{"formula": "Si-doped rocksalt AlN with Si on 18.8% of cation sites and charge-compensating cation vacancies on 6.25%", "case": "0 GPa, Al36Si9N48 quasirandom supercell, single configuration", "xc": "PBEsol", "remark": "not checked against measurements", "lattice parameter a [Å]": 4.015}
{"formula": "gaseous ZrF4(NMe3)", "case": "name: tetrafluoro(trimethylamine)zirconium", "xc": "PBE0-D3(BJ)//ωB97X-D3(BJ)", "remark": "not checked against measurements; the ion is at best metastable; a dipole-bound anion wouldn't show in this basis", "adiabatic EA [eV]": -0.16}
{"formula": "H-precovered Si(001)-(2×1), reaction site excepted, with one Ga atom as the nearest non-bonded top-layer neighbour of like type", "case": "reaction Cl* + H* → HCl(g) (recombinative desorption) at the two atoms of one dimer (Si-Cl and Si-H), Ga without H, 2.36 nm² supercell", "xc": "RPBE//r2SCAN+rVV10", "remark": "not checked against measurements", "energy of reaction to the separated products [eV]": 2.46, "surface reaction energy excluding product desorption [eV]": 2.51, "energy required to desorb the gaseous product [eV]": -0.05}
{"formula": "H2_ads + Cl_ads -> HCl_ads + H_ads on CoSi(100) (mixed Co/Si-terminated)", "xc": "r2SCAN+rVV10//rev-vdW-DF2", "remark": "the same calculation in rev-vdW-DF2 missed its lab check; no saddle was found on the path; the slab's lower magnetic state isn't used", "maximum energy along the proposed reaction path, relative to the separately adsorbed reactants [eV]": 1.26}
{"formula": "melt-quenched amorphous InGaZnO4 (quench rate 270 K/ps)", "case": "O atom (bonded to 1 In, 1 Ga and 1 Zn at 1.86 to 2.09 Å), pristine, quenched model 1", "xc": "r²SCAN", "remark": "such values missed their lab check; a learned potential made the glass", "¹⁷O quadrupole coupling C_Q (eQV_zz/h) [MHz]": 5.34, "EFG asymmetry parameter η": 0.18}
{"formula": "gas-phase dissociative electron attachment e⁻ + Ge(OH)(OtBu) → Ge(OH) + OtBu⁻", "xc": "ωB97M-V//ωB97X-D3(BJ)", "remark": "not checked against measurements", "thermochemical reaction threshold ΔE(0 K) [eV]": 2.23}
{"formula": "AlRh", "sg": "Pm-3m, #221", "case": "cleavage fracture on (100) planes, split across an interplanar gap of 1.49 Å, exposing aluminum on one face and rhodium on the opposite face", "xc": "r²SCAN", "remark": "r2SCAN probably overstates the clean faces' magnetism", "normal traction Tn at rigid opening δ = 1.05 Å [GPa]": 30.5, "normal traction Tn at rigid opening δ = 1.4 Å [GPa]": 23.8, "normal traction Tn at rigid opening δ = 1.9 Å [GPa]": 15.5, "normal traction Tn at rigid opening δ = 2.6 Å [GPa]": 8.09, "normal traction Tn at rigid opening δ = 3.6 Å [GPa]": 2.34}
{"formula": "hydrolysis of the Si–C bond of SiF3-CH3 (a low-k organosilicate cluster model) in aqueous solution", "case": "in neat water with 4 additional explicit waters, associative route", "xc": "r2SCAN-D4/SMD//B3LYP-D4", "remark": "this method missed its lab check", "Gibbs free energy of the reactant complex relative to the separated reactants at 25 °C [kJ mol⁻¹]": 25.4, "ΔG‡(TS1) vs. separated reactants (Si–O formation, 25 °C) [kJ mol⁻¹]": 38.9, "ΔG of the first intermediate (adduct) vs. separated reactants at 25 °C [kJ mol⁻¹]": 29.1, "free energy of the hydrogen-transfer transition state TS2 with respect to the isolated reactants at 25 °C [kJ mol⁻¹]": 28.0, "ΔG(separated reactants → adduct Int2) at 25 °C [kJ mol⁻¹]": 26.2, "Gibbs energy of the third transition state relative to the separated reactants (Si-C breaks and H transfer, 25 °C) [kJ/mol]": 131.9}
{"formula": "one Ni atom on free-standing monolayer 1H-MoTe2 with one Te vacancy in the upper face", "xc": "RPBE on r2SCAN+rVV10 geometries", "remark": "the same calculation in r2SCAN+rVV10 missed its lab check", "binding strength at the deepest site, measured from the isolated atom (positive if bound) [eV]": 3.83, "transition-state energy relative to the isolated atom, for passage through the sheet [eV]": -2.85}
{"formula": "clean Cu2O(111) slab", "case": "surface O atom (bonded to H and 3 Cu; 0.1 Å below the adsorbate-free surface's top heavy atom) beside reacted HCl (split into Cl (on Cu) and H (on O)), surface coverage 0.81 nm⁻²", "xc": "HSE06 ΔSCF on r2SCAN+rVV10 geometries", "remark": "its lab check passed, but had no case like this; another termination may be more stable; the surface is metastable, as it has a lower form; includes a rearrangement of the slab; other products may be lower", "EB(O 1s) (adsorbate-free surface E_vac = 0, calibrated to one experimental line) [eV]": 537.92, "oxygen 1s core-electron binding energy shift (ΔCEBE) from the same level in the substrate [eV]": 2.25}
{"formula": "Σ65 (11 3 0)[001] symmetric tilt grain boundary in bcc Ta", "xc": "LAK + Landauer transport", "remark": "the same calculation in r2SCAN missed its lab check", "specific resistance (resistance × area) [fΩ m²]": 0.686, "electron reflection coefficient R (mean) [%]": 53.6, "Landauer–Büttiker conductance per unit area [×10¹⁵ S/m²]": 0.7823}
{"formula": "aqueous-phase ligand substitution ([Cu(NH3)(H2O)2]⁺ + NH3 → [Cu(NH3)2]⁺ + 2 H2O)", "xc": "ωB97M-V/SMD//B3LYP-D4 with no outer waters", "remark": "this method missed its lab check; the method's mean absolute error on like measurements is 8.1 log units", "log10 of the stability constant at 25 °C": 8.4, "standard-state reaction Gibbs free energy (25 °C) [kJ mol⁻¹]": -47.8}
{"formula": "amorphous HfO2 with 6.7 OH per nm²", "case": "reaction MoO2Cl2 → MoO2Cl* + Cl* at a full inhibitor layer of trimethoxy(propyl)silane (bound by Si(nPr)(OMe)3 + H* → SiC5H13O2* + CH4O; 2.5 per nm²), less one molecule per cell,, 1.19 nm² cell, gas at 10 Pa", "xc": "transition-state theory on rev-vdW-DF2//r2SCAN+rVV10", "remark": "not checked against measurements; from a constrained structure, not a true saddle; one patch of a glass that a learned potential made; with estimated vibrations", "lg(k/s⁻¹) for the reaction starting from the adsorbed state, 400 °C": 8.7}
{"formula": "wurtzite GaN containing 8.33 at.% indium relative to total cations", "case": "(0001) film, biaxial strain ε = +3%, one quasi-random cation arrangement in a Ga44In4N48 cell", "xc": "r²SCAN", "remark": "not checked against measurements", "piezoelectrically stiffened longitudinal sound velocity along the c axis [km s⁻¹]": 7.48}
{"formula": "hydroxylated β-Ga2O3(010) surface (initially 5.8 terminal OH nm⁻² and 5.8 bridging OH nm⁻²) at an adsorbed HCl coverage of 1.5 nm⁻²", "case": "surface unit cell of 1.37 nm²", "xc": "r2SCAN+rVV10", "remark": "from a provisional projection", "average H–O ICOHP of added H bonded to 1 O [eV]": -9.21, "ICOBI bond index of the H–O bonds, averaged over added H with O coordination number 1": 0.76}
{"formula": "TiCl3 adsorbed on Al-terminated γ-TiAl(110)", "xc": "optB88-vdW//rev-vdW-DF2", "remark": "the same calculation in rev-vdW-DF2 missed its lab check", "adsorption energy (negative values indicate binding) [eV]": -2.75, "formation energy with Ti(s), HCl(g) and H2(g) as reference states [eV]": -5.67}
{"formula": "gas-phase reaction Ga(C5Me5) → Ga + C5Me5", "xc": "r2SCAN-D4//PBE0-D3(BJ)", "remark": "not checked against measurements", "DH_298 (bond dissociation enthalpy) [kJ mol⁻¹]": 314.8}
{"formula": "Mo(OH)Cl3* dissociation to MoOCl3* + H* at the (110) surface of molybdenum", "xc": "harmonic transition-state theory on rev-vdW-DF2", "remark": "this method missed its lab check on barriers", "log10 of the rate constant of the forward reaction in s⁻¹ at 200 °C": 5.5, "log10 of the rate constant of the forward reaction in s⁻¹ at 300 °C": 6.8, "log10 of the rate constant of the forward reaction in s⁻¹ at 400 °C": 7.7, "common logarithm of the rate constant of the back reaction in s⁻¹ per site, at 300 °C and unit coverages": -1.3}
{"formula": "gaseous Fe(C2Me2)(CO)3⁺", "case": "quartet, cation of: (2-butyne)tricarbonyliron", "xc": "ωB97X-D3(BJ)", "remark": "a ground state's spin is unsure", "charge on the Fe atom from Hirshfeld population analysis (HPA) [e]": 0.16, "Hirshfeld charge on the 2-butyne ligand [e]": 0.32, "Hirshfeld q_min(CO ligand) [e]": 0.15, "max. signed Hirshfeld charge on one CO ligand [e]": 0.19, "Hirshfeld atomic spin population of iron": 2.75, "Hirshfeld spin population on the 2-butyne ligand": 0.1}
{"formula": "gas-phase ion-pair formation e⁻ + SiH(OMe) → Si(OMe)⁺ + H⁻ + e⁻", "xc": "CCSD(T)//ωB97X-D3(BJ)", "remark": "not checked against measurements", "thermochemical reaction threshold ΔE(0 K) [eV]": 8.67}
{"formula": "an isolated pair of neutral He and Mn atoms", "case": "lowest electronic state found, head-on collision, by centre-of-mass energy", "xc": "scalar-relativistic LDA", "remark": "not checked against measurements", "minimum approach distance at an energy of 1000 eV [Å]": 0.2173, "minimum approach distance at an energy of 3000 eV [Å]": 0.1155}
{"formula": "reaction Ti(C6H6)* → Ti* + C6H6* on Al-terminated Al3Ti(110)", "xc": "harmonic transition-state theory on RPBE//rev-vdW-DF2", "remark": "the saddle has no imaginary mode on a rigid slab", "log10 of the rate constant of the forward reaction in s⁻¹ at 200 °C": -7.9, "log10 of the rate constant of the forward reaction in s⁻¹ at 300 °C": -4.1, "log10 of the rate constant of the forward reaction in s⁻¹ at 400 °C": -1.4, "common logarithm of the rate constant of the back reaction in s⁻¹ per site, at 300 °C and unit coverages": 9.1}
{"formula": "gaseous VI3⁺", "case": "doublet, cation of: vanadium triiodide", "xc": "ωB97M-V//ωB97X-D3(BJ)", "electronic energy of the quartet relative to the doublet [eV]": 0.49}
{"formula": "Ge(001)-(2×1):H surface, apart from the reacting sites", "case": "reaction Cl* + H* → HCl(g) (recombinative desorption) at the two atoms of one dimer (Ge-Cl and Ge-H), surface cell area 2.56 nm²", "xc": "HSE06-D3(BJ)//r2SCAN+rVV10 with a ωB97M-V cluster correction", "remark": "not checked against measurements", "energy of reaction to the separated products [eV]": 2.16}